When the surface reaction CHCCHC* + O* ⟶ CCHCC* + OH* on the Ir(211) slab is calculated with RPBE//rev-vdW-DF2 (remark: not checked against measurements), the reaction energy with each species adsorbed separately is 0.46 eV.

When protonation of adsorbed acac by CH3CH2OH* to form Hacac* and CH3CH2O* on Ru(0001) (Hacac: acetylacetone (enol), acac: acetylacetonate) is calculated with rev-vdW-DF2 (remark: not checked against measurements), the reaction energy with each species adsorbed separately is -0.16 eV.